* glassy InGaZnO$_4$, O atom (bonded to 1 Ga and 2 Zn; to 1 In, 1 Ga and 2 Zn without the defect; 2.53 Å from the defect) at interstitial H (charge +1; as a hydroxyl; nearest metals Ga at 2.4 Å, Zn at 2.5 Å, In at 2.7 Å, Ga at 2.8 Å and In at 3.1 Å): r2SCAN (remark: not checked against measurements; a learned potential made the glass; without the cell's charged background, about 0.2 eV higher per unit of positive charge; with the core hole its sign may differ) O 1s BE shift (initial state only) vs. mean O BE of the defect-free film 0.48 eV, change in the atom's initial-state O 1s binding energy on introducing the defect -0.01 eV
* Ir [No. 225], under uniaxial tension along [221], all other stress components relaxed: r2SCAN (remark: past the first instability in r2SCAN) shortest Ir–Ir bond length at peak stress among bonds present in the unstrained crystal 2.68 angstrom, length of the longest original Ir–Ir bond at the stress maximum 2.99 angstrom
* OH-terminated α-cristobalite SiO$_2$(101) bearing 4.9 single Si–OH groups per square nanometer, Si atom (in C4H12NSi; bonded to 2 H and N, and to O of the surface) of the adsorbed product of the step O-H* + SiH2(NHtBu)2 → O-SiH2(NHtBu)* + tBuNH2, surface concentration Γ = 0.61 nm⁻²: r2SCAN on r2SCAN+rVV10 geometries (remark: the product may have lower forms) Si Bader charge (ground state) 2.90 e, Bader charge of Si with the core hole (hole charge included) 2.52 e, increase in the adsorbate's Bader electron population with the core hole (an overestimate of the charge transfer) 0.22
* the reaction Al(CH3)3* → Al(CH3)2* + CH3* on Al-terminated θ-CuAl2(001) precovered with 2.2 hfac per nm², 1.83 nm² cell, hfac: hexafluoroacetylacetonate: harmonic transition-state theory on r2SCAN+rVV10//rev-vdW-DF2 (remark: the same calculation in rev-vdW-DF2 missed its lab check on clean surfaces' barriers; the layer rearranges into a lower form than its reference; the surface itself rearranges; counts from the reactant's rearranged layer; the search may have missed a lower arrangement of the layer; may be too fast, as any rise to the separated fragments isn't counted) log10 k$_{fwd}$ (s⁻¹) at 200 °C 5.7, log10 k$_{fwd}$ (s⁻¹) at 300 °C 6.5, log10 k$_{fwd}$ (s⁻¹) at 400 °C 7.1
* hydrogenated amorphous silicon carbonitride (SiCN:H) with 39% H (modelled as Si36N22C28H54), one HCl molecule: transition-state theory on rev-vdW-DF2 on r2SCAN+rVV10 geometries (remark: not checked against measurements; the glass is a bond-switching model; may hold only below about 10^4 Pa; for the intact gas, which may also react with the glass; uncertain by an order of magnitude or more; a real film may be far more permeable; in some cells what the saddle joins is unconfirmed, or the top is approximate, as no saddle converged, or the gas reacts beyond the saddle, or one of the path's saddles is unconfirmed, so the barrier may be too low) log10 permeability in mol/(m s Pa) at 25 °C (dilute-gas limit, median of 5 cells) -28.4
* Si (Fd-3m) with C on 1.56% of the Si sites (7.7×10²⁰ cm⁻³), periodic array of neutral dopants, at the undoped r2SCAN lattice, no spin-orbit coupling: r2SCAN (remark: not checked against measurements) doping-induced valence band edge shift (aligned at the host cores) 0.002 eV, unfolded weight at the valence band edge E$_v$ 96 %, fraction of the valence band edge state on carbon 1.4 %, E$_C$(doped) − E$_C$(undoped) with the host cores aligned -0.003 eV, spectral weight retained by the conduction band edge 93 %, C contribution to the conduction band minimum 2.1 %
* EI fragmentation MgI + e⁻ → I⁺ + Mg + 2e⁻ in the gas phase: ωB97M-V//ωB97X-D3(BJ) (remark: not checked against measurements) 0 K thermochemical limit for the reaction 12.00 eV
* monoclinic ZrO2 [P21/c], As on Zr's site, charge -2, spin 1/2, about C1 symmetry, nucleus: O with 3 Zr at 2.06 to 2.16 Å, 2.97 Å from the atom with the most spin: PBEsol on HSE06 geometries (remark: this charge is never the stable one) a$_{iso}$(¹⁷O) -11.2 MHz, anisotropic part b of the ¹⁷O hyperfine interaction (A∥ = a$_{iso}$ + 2b) -1.52 MHz, nuclear quadrupole coupling constant of ¹⁷O 0.66 MHz, net spin within the atom's Voronoi cell 0.019 electrons
* aminated (001) surface of monoclinic HfO$_2$, with 3.8 bridging NH$_2$ and 3.8 bridging OH per nm², etch step *Hf + *NH2 + HF(g) + H2O(g) → *Hf-F + H2O(g) + NH3(g) (HF turning NH2 into NH3, with H2O as the proton's relay), cell area 1.06 nm²: ωB97M-V//r2SCAN+rVV10 (remark: not checked against measurements; the surface is metastable, as it has a lower form) activation energy from the adsorbed state 0.18 eV, energy of the transition state relative to the isolated reactants -0.90 eV, reverse barrier from the adsorbed products 1.17 eV
* CH$_2$NH$_2$(a) → CHNH$_2$(a) + H(a) on the Si-terminated (112) face of the tetragonal polymorph of WSi$_2$: rev-vdW-DF2 (remark: the barrier may be too low, as DFT didn't follow the whole path) r(C···H) of the scissile bond in the transition structure 1.82 angstrom, magnitude of the imaginary vibrational wavenumber at the saddle point, slab kept rigid 162 cm-1, net Bader charge of the adsorbate at the transition state -0.52 e, zero-point vibrational energy correction to the forward reaction barrier -0.18 eV
* gaseous CHFCl2, name: dichlorofluoromethane: B2GP-PLYP-D3(BJ)//ωB97X-D3(BJ) (remark: not checked against measurements; not a one-electron transition, so may not be a spectrum's first strong band) VDE of the anionic complex of weakly interacting fragments 4.11 eV
* an isolated pair of neutral Rb and W atoms, lowest electronic state found, spin-unrestricted: scalar-relativistic r2SCAN ⟨S²⟩ at 0.35 Å 3.76, ⟨S²⟩ at 0.4 Å 0.76, ⟨S²⟩ at 0.45 Å 0.77, ⟨S²⟩ at 0.5 Å 0.78, ⟨S²⟩ at 0.6 Å 0.76, ⟨S²⟩ at 0.7 Å 0.76
* clean Ru(0001) surface, RuO4 adsorbed on a full inhibitor layer of pyridine (bound by pyridine → pyridine*; 2.5 per nm²), supercell area of 1.57 nm²: r2SCAN+rVV10 (remark: not checked against measurements) adsorption energy for molecular (undissociated) adsorption, negative if favourable -2.98 eV
* one tungsten atom on free-standing monolayer 1H-MoSe$_2$ with oxygen in place of one selenium of the upper face: HSE06+rVV10 on r2SCAN+rVV10 geometries (remark: the same calculation in r2SCAN+rVV10 missed its lab check; the top is a crossing of two electronic states) saddle-point energy for permeation relative to the free atom -1.42 eV, relative energy of the pass-through transition state (zero: adatom on pristine sheet) 0.14 eV
* non-crystalline In–Ga–Zn oxide with [In]:[Ga]:[Zn] = 1:3:6, O atom (bonded to 2 In, 1 Ga and 1 Zn; 2.57 Å from the defect) at an O vacancy holding one H (charge +1; as H on metal; the missing O was bonded to 2 In, 1 Ga and 1 Zn; nearest metals In at 1.8 Å, Zn at 2.2 Å, Ga at 2.2 Å, In at 2.5 Å and Zn at 3.4 Å): LAK on r2SCAN geometries (remark: such values missed their lab check; a learned potential made the glass; includes a lasting rearrangement of the glass) ¹⁷O quadrupole coupling constant (C_Q) -2.75 MHz
* SiC [No. 216], substitutional Ge on the C site at the (111) extrinsic stacking fault, net charge 0 e: PBEsol on r2SCAN geometries (remark: not checked against measurements) ΔE$_{seg}$ (site adjacent to the fault plane, nearest position, negative = segregation favored) -0.030 eV
* the gas-phase dissociation AlMe2(OtBu)⁻ → AlMe(OtBu) + CH3⁻: ωB97M-V//ωB97X-D3(BJ) (remark: not checked against measurements; the ion is at best metastable) E$_{diss}$ at 0 K 3.36 eV
* interstitial H near the interfaces of the HfO$_2$/SiO$_2$/Si(110) structure, 2.7 Å into the amorphous SiO2 from interface 3, the second interface of SiO2 with HfO2, bonded to 1 O at charge +1, bonded to 2 Hf at charge -1: TASK (remark: one site in one model; its depth differs with its charge; the same calculation in HSE06 missed its lab check) E$_t$ − E$_v$ (+1/-1), Si 0.62 eV
* gas-phase dissociation YCl3(NCMe)⁺ → YCl3⁺ + MeCN, NCMe: acetonitrile: ωB97M-V//ωB97X-D3(BJ) (remark: not checked against measurements) E$_{diss}$ at 0 K 2.33 eV
* gas-phase dissociative electron attachment e⁻ + Nb(NtBu)Br2 → NbBr2 + NtBu⁻: ωB97M-V//ωB97X-D3(BJ) (remark: not checked against measurements) 0 K thermochemical limit for the reaction 5.02 eV
* Nb$_2$O$_5$ with an amorphous structure, one Ar atom, saddle point at a single cell's diffusion bottleneck, in an Nb6O6 ring, centered 1.82 Å from the closest atom of the guest-free glass, closest contact d(Ar–O) = 2.63 Å: r2SCAN+rVV10 (remark: a learned potential made the glass; bonds of the glass change; the top is approximate, as no saddle converged) highest harmonic vibrational wavenumber of the guest in the rigid glass 250 cm-1, 2nd highest guest harmonic frequency in the frozen-host approximation 190 cm-1
* Si(100)-(2×1), with one NH2 and one H on each dimer, and every NH2 on the same side of the row, band of the symmetric N-H stretch of NH2 bonded to Si (2 modes per cell) at the reacting site after the step N-H* + HfCl4 → N-HfCl3* + HCl, 1.2 nm² cell: r2SCAN+rVV10 (remark: not checked against measurements; this method's intensities are noisy on Si and Ge, and weak ones by twofold or more; the product may have lower forms) infrared intensity I$_⊥$ (per cell, field perpendicular to the surface plane) 5.1 km/mol
* non-crystalline In–Ga–Zn oxide with [In]:[Ga]:[Zn] = 4:1:1, In atom (bonded to 5 O; 3.87 Å from the defect) at interstitial H (charge -1; as H on metal; nearest metals Zn at 1.6 Å, In at 1.8 Å, In at 3.0 Å, Ga at 3.2 Å and In at 3.2 Å): LAK on r2SCAN geometries (remark: such values missed their lab check, which had only other elements; a learned potential made the glass; usually not the lowest form at this charge) QCC C_Q for In-115 -207 MHz
* F-terminated bixbyite Y$_2$O$_3$(111) (9.3 F nm⁻²), surface Y atom (bonded to 4 O and 3 F; 1.3 Å below the surface's top heavy atom; one of 8 alike): r2SCAN+rVV10 (remark: one of several forms of this termination) smallest bonded Y–O distance 2.21 angstrom, max. Y-O bond distance 2.30 angstrom, smallest bonded Y–F distance 2.34 angstrom, max. Y-F bond distance 2.55 angstrom
* overall ALD reaction Mo(PF$_3$)$_6$(g) + 18 H$_2$(g) → Mo(s) + 6 PH$_3$(g) + 18 HF(g): ωB97M-V with measured sublimation enthalpies (remark: this method missed its lab check) Δ$_r$H(298 K) 11.23 eV
* amorphous Al$_2$O$_3$ film surface with an areal OH density of 7.2/nm², reaction [C2H3O2]* + Mo(C6H6)2 → [C2H3O2]Mo(C6H6)* + C6H6 at a full inhibitor layer of acetic acid (bound by AcOH + OH* → C2H3O2* + H2O; 5.4 per nm²), supercell area of 1.11 nm²: r2SCAN+rVV10 (remark: not checked against measurements; a structure isn't fully relaxed; from a constrained structure, not a true saddle; one patch of a glass that a learned potential made; the reference layer relaxed to a lower form; the slab has a lower form) apparent barrier (transition state vs. separated reactants) 1.02 eV
* tetragonal (P42/nmc) HfO2 with Si on 12.5% of the cation sites, stress-free, one quasi-random Hf28Si4O64 cell: r2SCAN+rVV10 (remark: the tetragonal cell is distorted, and is tetragonal only on average; the cell is held, and may deform if free) ω$_{eff}$ of the polar phonons 271 cm-1
* substitutional S on Al sites at the Σ3 (112)[1-10] STGB in CsCl-structured NiAl, with 1.24 solute atoms per square nanometre: PBEsol + Landauer transport (remark: the same calculation in r2SCAN missed its lab check on pure metals' clean boundaries; may not be converged) impurity-induced excess boundary resistance (resistance × area) 0.17 fΩ m², resistance–area product (RA) 0.450 fΩ m², mean electron reflection probability 32.1 %, area-normalized Landauer conductance 0.7131 ×10¹⁵ S/m²
* cyclo[CH(SiCl$_3$)CHCHCHCH](ads) → Cp(ads) + SiCl$_3$(ads) on the Si-terminated (111) surface of C54-TiSi$_2$: harmonic transition-state theory on r2SCAN+rVV10//rev-vdW-DF2 (remark: the same calculation in rev-vdW-DF2 missed its lab check on barriers; a lower path, on which other bonds change too, may exist) log10 k$_{fwd}$ (s⁻¹) at 200 °C 0.1, log10 k$_{fwd}$ (s⁻¹) at 300 °C 2.3, log10 k$_{fwd}$ (s⁻¹) at 400 °C 3.9, base-10 logarithm of the reactive sticking coefficient at 300 °C -10.1
* C_i in a stack of amorphous SiO$_2$ between Ru(0001) electrodes at 1.1 excess O per square nanometre, 1.0 Å from the outermost electrode layer at interface 1, areal density 10.5×10¹³ cm⁻²: HSE06 (remark: one site in one model; run without spin; only its sign was checked against measurements) electron barrier shift (positive for an increase in effective work function) 0.13 eV
* CuAl2-type AgIn$_2$: r2SCAN lattice parameter a 6.903 angstrom, cell length c 5.642 angstrom [lab value: a = 6.869, c = 5.604 Å (tetragonal)]
* gas-phase DI process e⁻ + Rh(C$_2$H$_4$)(CO) → 2e⁻ + Rh(C$_2$H$_4$)⁺ + CO: CCSD(T)//ωB97X-D3(BJ) (remark: not checked against measurements) 0 K thermochemical limit for the reaction 8.89 eV